DFT results

NaAgI2O6 in P-3 by a learned potential, on a structure that the potential relaxed and DFT didn't -> volume by a learned potential, on a structure that it relaxed and DFT didn't 17.72 Å³ per atom, formation energy by a learned potential, on a structure that it relaxed and DFT didn't -0.555 eV per atom, energy above rivals by a learned potential, on a structure that it relaxed and DFT didn't 124 meV per atom
BiIO2Sr in #63 by r2SCAN+rVV10 -> magnetic moment 0.00 μB per atom